{"formula": "TiTaCu6", "sg": "Pmm2", "xc": "PET-OMAD-S (machine-learned potential)", "E_form [eV atom⁻¹]": -0.03}
{"formula": "NbOs2Al", "sg": "Fm-3m", "xc": "MACE-MPA-0 (machine-learned potential)", "E_form [eV atom⁻¹]": -0.45}